Computed values

According to rev-vdW-DF2, a tetragonal CdBaSbF(100) slab (space group No. 129) (9.3 Å film) has an electron affinity of 2.75 eV.
At the DFT (PBEsol) level, an ultrathin sheet of tetragonal yttrium oxide iodide (space group No. 129) (1 layer) shows an electron affinity of 2.81 eV.
At the DFT (PBE) level, an ultrathin sheet of ZrHf2Se6 shows an electron affinity of 5.10 eV.
At the HSE06@PBE level, an orthorhombic SnHfO4(100) slab (space group No. 65) (10.3 Å film) shows an electron affinity of 5.87 eV.
According to PW91, a rutile tin(IV) oxide(001) slab (space group No. 136) (6.4 Å film) has an electron affinity of 6.09 eV. In experiments on SnO2 (P42/mnm), the electron affinity is 4.8 eV.
At the WC level, an orthorhombic hafnium zirconate(010) slab (space group No. 65) (6.9 Å film) shows an electron affinity of 3.80 eV.
According to DFT (PBE), a trigonal Cd2SeTe(11-20) slab (space group No. 156) (8.9 Å film) has an electron affinity of 3.92 eV.
At the DFT (PBEsol) level, a rhombohedral BeSiP2(11-20) slab (space group No. 160) (9.0 Å film) shows an electron affinity of 5.31 eV.
At the DFT (LDA) level, an ultrathin sheet of orthorhombic chromium thiobromide (space group No. 59) (2 layers) shows an electron affinity of 5.64 eV.
According to DFT (PBEsol), a monoclinic Ge2STe(010) slab (space group No. 8) (16.1 Å film) has an electron affinity of 4.11 eV.
According to HSE06@PBE, the (110) surface of zinc-blende MgSe (space group F-43m) (10.5 Å film) has an electron affinity of 3.13 eV.
According to DFT (r2SCAN), a rhombohedral copper indium oxide(11-20) slab (space group No. 160) (7.0 Å film) has an electron affinity of 4.66 eV.